Cs3SiTe3 (C2/m) by r2SCAN+rVV10 shifted to the HSE06 gap → refractive index at long wavelengths 2.17, electronic permittivity 4.72, refractive index at 589 nm 2.34, birefringence at long wavelengths 0.078, birefringence at 589 nm 0.084, onset of direct absorption at 1 per μm 2.80 eV
ordered In0.8Ga0.2Br (I4/m) by r2SCAN+rVV10 shifted to the HSE06 gap → refractive index at long wavelengths 2.48, electronic permittivity 6.14, refractive index at 589 nm 2.84, birefringence at long wavelengths 0.003, birefringence at 589 nm 0.004, onset of direct absorption at 1 per μm 1.89 eV
TiPuPbO6 (P-31c) by r2SCAN shifted to the HSE06 gap → refractive index at long wavelengths 2.31, electronic permittivity 5.34, refractive index at 589 nm 2.47, birefringence at long wavelengths 0.249, birefringence at 589 nm 0.341, onset of direct absorption at 1 per μm 2.45 eV
C18H17N3O2 (P-1) by r2SCAN+rVV10 shifted to the HSE06 gap → refractive index at long wavelengths 1.80, electronic permittivity 3.23, refractive index at 589 nm 1.87, birefringence at long wavelengths 0.259, birefringence at 589 nm 0.353, Abbe number 11
IrAg3F7 (Cm) by r2SCAN shifted to the HSE06 gap → refractive index at long wavelengths 1.94, electronic permittivity 3.76, refractive index at 589 nm 2.22, birefringence at long wavelengths 0.131, birefringence at 589 nm 0.489, onset of direct absorption at 1 per μm 1.80 eV
YBiBr6 (C2) by r2SCAN+rVV10 shifted to the HSE06 gap → refractive index at long wavelengths 2.07, electronic permittivity 4.29, refractive index at 589 nm 2.16, birefringence at long wavelengths 0.053, birefringence at 589 nm 0.063, Abbe number 16
CsHS2O6F2 (C2/c) by r2SCAN shifted to the HSE06 gap → refractive index at long wavelengths 1.49, electronic permittivity 2.23, refractive index at 589 nm 1.50, birefringence at long wavelengths 0.040, birefringence at 589 nm 0.042, Abbe number 85
AgRb5PoO2 (P4/mmm) by r2SCAN+rVV10 shifted to the HSE06 gap → refractive index at long wavelengths 1.87, electronic permittivity 3.51, refractive index at 589 nm 1.98, birefringence at long wavelengths 0.092, birefringence at 589 nm 0.127, onset of direct absorption at 1 per μm 2.86 eV